DFT results

[RPBE] diffusion of the pair of substitutional B and a vacancy on Si sites along the (011) twin boundary in MnP-type NiSi (remark: not checked against measurements): energy change on moving the defect from bulk NiSi to the boundary (negative if energetically favourable) = -0.41 eV